DFT results

a-As-Se-Te-Ge (29 at.% Se, 23 at.% Te and 17 at.% Ge, balance As) by r2SCAN+rVV10 (remark: a learned potential made the glass) => phonon heat capacity Cv(500 K) in the harmonic approximation 0.279 J/(g K), phonon heat capacity Cv(600 K) in the harmonic approximation 0.281 J/(g K)
a-Ge-Te-As (39 at.% Te and 22 at.% As, balance Ge) by r2SCAN+rVV10 (remark: a learned potential made the glass; this method failed its lab check; its conductivities tend to be low) => Allen-Feldman thermal conductivity at 600 K 0.163 W/m-K